Calculated properties

According to vdW-DF-cx, hexagonal Ba2 Cu1 P2 Zn1 [P-6m2, #187] has a volume of 23.3 Å³ per atom.